Simulation summary

## WMoN (space group Imma), (110) surface, 7.5 Å film
DFT-PBE results
N(E) within ~0.2 eV of EF: 0.615 states/eV per atom

## Mo2Ga5 (space group P4/mbm), (100) surface, 13.7 Å film
DFT-PBEsol results
N(E) within ~0.2 eV of EF: 0.570 states/eV per atom

## Al4ZnNi (space group I422, #97), (100) slab, 6.0 Å film
DFT-r2SCAN results
N(E) within ~0.2 eV of EF: 0.388 states/eV per atom

## PdCo (space group R-3m, #166)
r2SCAN+rVV10 results
N(E) within ~0.2 eV of EF: 1.089 states/eV per atom
average Fermi velocity: 3.641 10⁵ m/s
spin polarization near EF: -75.59 %
maximum local spin moment: 2.115 μB
experimental value: PdCo (phase not stated): ordered moment = 1.97 μB (for Co, neutron diffraction)

## InZn2LaAs (space group P4/nmm, #129), (100) slab, 4.7 Å film
DFT-PBE results
N(E) within ~0.2 eV of EF: 0.521 states/eV per atom

## CdPtHf4, thin film exposing the (100) face, about 12 Å thick ({001} on the underlying tetragonal axes), with Nb for the outermost Hf
DFT-PBE results
N(E) within ~0.2 eV of EF: 1.135 states/eV per atom

## L12 Au3Pd (space group Pm-3m, #221), (111) slab, 9.3 Å film
DFT (LDA) results
remark: doubtful
N(E) within ~0.2 eV of EF: 0.405 states/eV per atom

## CuAuSb2, thin film exposing the (10-10) face, about 11 Å thick
PBE+D3 results
remark: doubtful
N(E) within ~0.2 eV of EF: 0.313 states/eV per atom

## CuCa2O3, thin film exposing the (001) face, about 12 Å thick, with Sr for the outermost Ca
DFT-PBE results
remark: doubtful
N(E) within ~0.2 eV of EF: 0.128 states/eV per atom

## FeCo (space group R-3m, #166), (11-20) slab, 6.2 Å film
DFT-PBE results
N(E) within ~0.2 eV of EF: 1.173 states/eV per atom
spin polarization near EF: -65.65 %
maximum local spin moment: 2.826 μB

## TiHfS2Se2 (space group Pm, #6), nanosheet, 2 layers
DFT (LDA) results
remark: doubtful
N(E) within ~0.2 eV of EF: 0.109 states/eV per atom

## BiCuOTe (space group P4/nmm, #129)
DFT-PBEsol results
remark: doubtful
N(E) within ~0.2 eV of EF: 0.081 states/eV per atom

## Zr, (11-20) film, about 8 Å thick, with Sc for the outermost Zr
DFT-PBEsol results
N(E) within ~0.2 eV of EF: 1.297 states/eV per atom

## TaNb2CN2 (space group I4mm, #107), (110) slab, 6.6 Å film
DFT (LDA) results
N(E) within ~0.2 eV of EF: 0.522 states/eV per atom

## body-centered cubic Au, (111) slab, 3.7 Å film
DFT-PBE results
N(E) within ~0.2 eV of EF: 0.383 states/eV per atom

## TaTiSi2 (space group P-6m2, #187), (11-20) slab, 7.3 Å film
MS2 results
N(E) within ~0.2 eV of EF: 0.704 states/eV per atom

## CrB4 (space group Pnnm), (010) surface, 5.4 Å film
DFT-PBEsol results
N(E) within ~0.2 eV of EF: 0.341 states/eV per atom

## rock-salt TiC
DFT-PBE results
N(E) within ~0.2 eV of EF: 0.150 states/eV per atom
average Fermi velocity: 5.677 10⁵ m/s

## Pt, thin film exposing the (001) face, about 10 Å thick, with Rh for the outermost Pt
DFT (LDA) results
N(E) within ~0.2 eV of EF: 2.122 states/eV per atom

## Al3CuAg (space group P3m1, #156), (11-20) slab, 8.5 Å film
DFT-PBE results
remark: doubtful
N(E) within ~0.2 eV of EF: 0.282 states/eV per atom

## V2CSi (space group R-3m, #166)
DFT-PBEsol results
N(E) within ~0.2 eV of EF: 0.971 states/eV per atom
average Fermi velocity: 2.861 10⁵ m/s

## GaNiPdAs (space group Pmn21, #31), (010) slab, 5.6 Å film
DFT-r2SCAN results
remark: doubtful
N(E) within ~0.2 eV of EF: 0.422 states/eV per atom

## AgAu, (101) film, about 10 Å thick ({111} on the underlying cubic axes)
DFT-PBE results
N(E) within ~0.2 eV of EF: 0.312 states/eV per atom

## SnCu3, thin film exposing the (0001) face, about 9 Å thick, with Rh for the outermost Sn
DFT-PBEsol results
remark: doubtful
N(E) within ~0.2 eV of EF: 0.355 states/eV per atom